{"compound": "Hf2Nb2Zn (110)", "space_group": "I4/mmm", "system": "t_film = 7.0 Å", "method": "GGA-PBEsol", "electronic DOS in a window of about ±0.2 eV centered on the Fermi energy [states/eV per atom]": 1.093}
{"compound": "HfSbTe4", "space_group": "C2/m", "system": "sheet, 1 layer", "method": "LDA", "electronic DOS in a window of about ±0.2 eV centered on the Fermi energy [states/eV per atom]": 0.438}
{"compound": "Ni3CuAl2", "space_group": "Cmmm", "method": "LDA", "electronic DOS in a window of about ±0.2 eV centered on the Fermi energy [states/eV per atom]": 0.450}
{"compound": "LaAg2Al2 (100)", "space_group": "P4/nmm", "system": "t_film = 13.2 Å", "method": "r²SCAN", "electronic DOS in a window of about ±0.2 eV centered on the Fermi energy [states/eV per atom]": 0.661}
{"compound": "Zr3Nb2N5", "space_group": "C2/m", "method": "r2SCAN+SOC", "electronic DOS in a window of about ±0.2 eV centered on the Fermi energy [states/eV per atom]": 0.305}
{"compound": "LaCo2Zn5", "system": "(010) slab, around 7 Å in thickness, indices relative to the ordered structure's axes", "method": "WC", "remark": "doubtful", "electronic DOS in a window of about ±0.2 eV centered on the Fermi energy [states/eV per atom]": 0.605}
{"compound": "Ni2AgSn4 (10-11)", "space_group": "R-3m", "system": "t_film = 10.9 Å", "method": "r²SCAN", "electronic DOS in a window of about ±0.2 eV centered on the Fermi energy [states/eV per atom]": 0.396}
{"compound": "MgHf4Zn5", "space_group": "P4/mmm", "method": "r²SCAN", "electronic DOS in a window of about ±0.2 eV centered on the Fermi energy [states/eV per atom]": 0.389}
{"compound": "ordered Zr2.5Ti0.5Zn2", "space_group": "P4/mmm", "method": "GGA-PBEsol", "electronic DOS in a window of about ±0.2 eV centered on the Fermi energy [states/eV per atom]": 0.771}
{"compound": "Co2Pt5Ni3 (100)", "space_group": "C2/m", "system": "t_film = 4.1 Å", "method": "r²SCAN", "electronic DOS in a window of about ±0.2 eV centered on the Fermi energy [states/eV per atom]": 0.794, "DOS spin polarization near E_F [%]": -54.58, "maximum site-projected spin moment [Bohr magnetons]": 2.324}
{"compound": "TaRu3Ge2", "space_group": "P4/mmm", "method": "r²SCAN", "electronic DOS in a window of about ±0.2 eV centered on the Fermi energy [states/eV per atom]": 0.530}
{"compound": "WC-type ZrSe", "method": "HSE06", "electronic DOS in a window of about ±0.2 eV centered on the Fermi energy [states/eV per atom]": 0.075}
{"compound": "Hf2Zr2NbN5 (110)", "space_group": "I4mm", "system": "t_film = 9.0 Å", "method": "r²SCAN", "electronic DOS in a window of about ±0.2 eV centered on the Fermi energy [states/eV per atom]": 0.247}
{"compound": "TaNb2", "space_group": "Cmmm", "system": "(010) surface, 20.8 Å film", "method": "LDA", "electronic DOS in a window of about ±0.2 eV centered on the Fermi energy [states/eV per atom]": 1.464}
{"compound": "ScRhSi3 (100)", "space_group": "Cmmm", "system": "t_film = 7.8 Å", "method": "r2SCAN+rVV10", "electronic DOS in a window of about ±0.2 eV centered on the Fermi energy [states/eV per atom]": 0.457}
{"compound": "CaMgNi2In4 (010)", "space_group": "Amm2", "system": "t_film = 8.4 Å", "method": "r2SCAN+rVV10", "electronic DOS in a window of about ±0.2 eV centered on the Fermi energy [states/eV per atom]": 0.552}
{"compound": "WMoAl2", "space_group": "P4mm", "system": "(110) surface, 9.1 Å film", "method": "r2SCAN+rVV10", "electronic DOS in a window of about ±0.2 eV centered on the Fermi energy [states/eV per atom]": 0.451}
{"compound": "Au2Cu3", "system": "(001) slab, thickness of about 15 Å, with substitution of the outermost Au by Ag", "method": "GGA-PBEsol", "electronic DOS in a window of about ±0.2 eV centered on the Fermi energy [states/eV per atom]": 0.325}
{"compound": "ScHfP2 (10-10)", "space_group": "R-3m", "system": "t_film = 4.2 Å", "method": "MS0", "electronic DOS in a window of about ±0.2 eV centered on the Fermi energy [states/eV per atom]": 0.464}
{"compound": "Y4Ir2Pd", "space_group": "R-3m", "method": "GGA-PBEsol", "electronic DOS in a window of about ±0.2 eV centered on the Fermi energy [states/eV per atom]": 0.497}
{"compound": "Ru3Co", "space_group": "P6_3/mmc", "method": "GGA-PBEsol", "electronic DOS in a window of about ±0.2 eV centered on the Fermi energy [states/eV per atom]": 0.932}
{"compound": "Fe2Mo (10-10)", "space_group": "P6_3/mmc", "system": "t_film = 8.0 Å", "method": "GGA-PBEsol", "electronic DOS in a window of about ±0.2 eV centered on the Fermi energy [states/eV per atom]": 1.483, "DOS spin polarization near E_F [%]": -10.79, "maximum site-projected spin moment [Bohr magnetons]": 2.416}
{"compound": "Ni2HfGe2", "space_group": "P4/nmm", "system": "(100) surface, 7.5 Å film", "method": "r2SCAN-L", "electronic DOS in a window of about ±0.2 eV centered on the Fermi energy [states/eV per atom]": 0.613}
{"compound": "Sc5NO5 (100)", "space_group": "C2/m", "system": "t_film = 14.0 Å", "method": "LDA", "electronic DOS in a window of about ±0.2 eV centered on the Fermi energy [states/eV per atom]": 0.424}
{"compound": "IrRhGe4", "space_group": "I41/amd", "system": "(110) surface, 8.3 Å film", "method": "rVV10", "electronic DOS in a window of about ±0.2 eV centered on the Fermi energy [states/eV per atom]": 0.543}
{"compound": "Na2IrO4", "space_group": "C2/m", "method": "r²SCAN", "electronic DOS in a window of about ±0.2 eV centered on the Fermi energy [states/eV per atom]": 0.493, "DOS spin polarization near E_F [%]": 99.66, "maximum site-projected spin moment [Bohr magnetons]": 0.523}
{"compound": "Hf2TaSe6", "space_group": "R-3", "system": "isolated sheet, 4L", "method": "r2SCAN+D3(BJ)", "electronic DOS in a window of about ±0.2 eV centered on the Fermi energy [states/eV per atom]": 0.407}
{"compound": "NbW2", "space_group": "P-3m1", "method": "HSE06", "electronic DOS in a window of about ±0.2 eV centered on the Fermi energy [states/eV per atom]": 0.366}
{"compound": "Pt4AgCu5", "space_group": "P4/mmm", "method": "LDA", "electronic DOS in a window of about ±0.2 eV centered on the Fermi energy [states/eV per atom]": 0.690}
{"compound": "hafnium dodecaboride (001)", "space_group": "Fm-3m", "system": "t_film = 11.0 Å", "method": "TM", "electronic DOS in a window of about ±0.2 eV centered on the Fermi energy [states/eV per atom]": 0.158}
{"compound": "ordered Ba0.5Sr0.5", "system": "(10-10) slab, thickness of about 11 Å, with substitution of the outermost Ba by Eu", "method": "HSE06", "electronic DOS in a window of about ±0.2 eV centered on the Fermi energy [states/eV per atom]": 0.985, "DOS spin polarization near E_F [%]": 5.64, "maximum site-projected spin moment [Bohr magnetons]": 7.300}
{"compound": "Rh2PtIn (100)", "space_group": "I4/mmm", "system": "t_film = 4.0 Å", "method": "r2SCAN+SOC", "electronic DOS in a window of about ±0.2 eV centered on the Fermi energy [states/eV per atom]": 1.380}